First-principles data

tetragonal Gd5Ni2Sb in I4/mcm, tetragonal, (001)-oriented surface | r2SCAN+rVV10 | E_vac − EF: 3.8 eV
tetragonal NdCd6 in P4/mmm, tetragonal, (112)-oriented surface | r2SCAN meta-GGA | E_vac − EF: 3.6 eV
Hf4ZrN6 in C2/m, (131) surface | r2SCAN meta-GGA | E_vac − EF: 2.5 eV
tetragonal Nb3Si, (130)-oriented surface | r2SCAN meta-GGA | E_vac − EF: 3.9 eV
orthorhombic YAuIn2 in Cmcm, orthorhombic, (130)-oriented surface | r2SCAN meta-GGA | E_vac − EF: 3.9 eV
orthorhombic ZrPtGe in Pnma, orthorhombic, (100)-oriented surface | r2SCAN meta-GGA | E_vac − EF: 3.0 eV
tetragonal Hf4NbN5 in I4/m, tetragonal, (310)-oriented surface | r2SCAN meta-GGA | E_vac − EF: 2.2 eV
cubic SrVO3 in Pm-3m, cubic, (110)-oriented surface | r2SCAN meta-GGA | E_vac − EF: 4.1 eV
hexagonal SrPd5 in P6/mmm, hexagonal, (11-20)-oriented surface | r2SCAN+rVV10 | E_vac − EF: 4.1 eV
orthorhombic FeCo5 in Cmmm, orthorhombic, (010)-oriented surface | r2SCAN meta-GGA | E_vac − EF: 4.4 eV
trigonal FeCo3Al2 in P-3m1, trigonal, (11-20)-oriented surface | r2SCAN meta-GGA | E_vac − EF: 4.8 eV
tetragonal TaPd in P4/nmm, tetragonal, (001)-oriented surface | r2SCAN meta-GGA | E_vac − EF: 4.9 eV
monoclinic Sc6Zr2O in C2/m, monoclinic, (20-1)-oriented surface | r2SCAN meta-GGA | E_vac − EF: 3.7 eV
orthorhombic WMoB in Fmmm, orthorhombic, (131)-oriented surface | r2SCAN meta-GGA | E_vac − EF: 4.7 eV
Sc2IrIn in Fm-3m, (100) surface | r2SCAN meta-GGA | E_vac − EF: 3.5 eV
monoclinic Sr2CaGe2N2 in P21/m, monoclinic, (20-1)-oriented surface | r2SCAN meta-GGA | E_vac − EF: 2.9 eV
trigonal Y4ZrSi3 in P-31m, trigonal, (2-1-12)-oriented surface | r2SCAN meta-GGA | E_vac − EF: 3.3 eV
orthorhombic ZrSb in Cmcm, orthorhombic, (010)-oriented surface | r2SCAN meta-GGA | E_vac − EF: 4.5 eV
trigonal Ca2ScO3 in P-3m1, trigonal, (01-11)-oriented surface | r2SCAN+rVV10 | E_vac − EF: 3.2 eV
MnPt8 in I4/mmm, (301) surface | r2SCAN meta-GGA | E_vac − EF: 5.5 eV
monoclinic Lu3Se2S2 in C2/m, monoclinic, (101)-oriented surface | r2SCAN+rVV10 | E_vac − EF: 3.2 eV
tetragonal Sm2PbTe in I41/amd, tetragonal, (101)-oriented surface | r2SCAN+rVV10 | E_vac − EF: 3.5 eV
hexagonal YNb6Sn6 in P6/mmm, hexagonal, (0001)-oriented surface | r2SCAN meta-GGA | E_vac − EF: 5.0 eV
monoclinic Sc3Bi2Te in C2/m, monoclinic, (131)-oriented surface | r2SCAN+rVV10 | E_vac − EF: 3.7 eV